crystal, space group, functional, volume per atom [Å^3/atom]
Y4Si3GeO14, Pm, r²SCAN, 13.1
CsCd4P2As, P4/mmm, HSE, 27.3
Hf6PtAl2, P-62m, PET-OMAD-S (machine-learned potential), 19.7
Y6Co4NiPd, I4/mmm, HISS, 21.0
Ca2Zn3Se5, "R3m, no. 160", DFT-LDA, 26.2
Al5N3P2, "R3m, no. 160", PET-MAD-S 1.6 (machine-learned potential), 13.8
ZrTiV2N4, "Pmmm, no. 47", GGA-PBEsol, 9.6
ZrAuAl, P63mc, r2SCAN-L, 18.8